Calculated properties

At the r2SCAN meta-GGA level, TiPtZn2 (Fm-3m) shows a chroma of 10, a lightness index L* of 76, an a* value of -2, a b* value of 9, a smallest principal plasma frequency ħω_p of 2.72 eV and an intermediate-to-maximum principal plasma frequency ratio of 0.84.

According to r2SCAN meta-GGA, ZrMo3N4 (Pm-3m) has a chroma of 15, a lightness index L* of 82, an a* value of 1, a b* value of 15, a smallest principal plasma frequency ħω_p of 4.85 eV and an intermediate-to-maximum principal plasma frequency ratio of 1.